formula & case & method & remark & O 1s ⟨ΔE_b⟩ over 34 sites (zero at the mean O binding energy of the film without defects) [eV] & O 1s BE shift vs. the defect-free film's O mean (lowest of 34 sites) [eV] & O 1s core-level binding energy shift relative to the O average in the defect-free film (maximum over 34 sites) [eV] & mean O 1s core-level binding-energy shift over the 3 sites bonded to 2 Ga (relative to the O mean in the defect-free film) [eV] & site-averaged oxygen 1s core-electron binding energy shift (ΔCEBE) for the 6 sites bonded to 2 indium and 1 gallium atoms, relative to the oxygen mean in the defect-free film [eV] & site-averaged oxygen 1s core-electron binding energy shift (ΔCEBE) for the 4 sites bonded to 2 indium and 1 zinc atoms, relative to the oxygen mean in the defect-free film [eV] \\
\hline
amorphous In-Ga-Zn-O (In:Ga:Zn = 2:3:1) & hydroxyl's O at interstitial H (charge -1; with two electrons trapped on metals) & r²SCAN ΔSCF & a learned potential made the glass; without the cell's charged background, about 0.2 eV higher per unit of positive charge; some sites may ionize in a larger cell; some sites aren't minima in HSE06; some sites include a lasting rearrangement of the glass; most sites are probably less stable than at charge +1 & 0.91 & -0.06 & 2.27 & 1.25 & 1.42 & 0.65 \\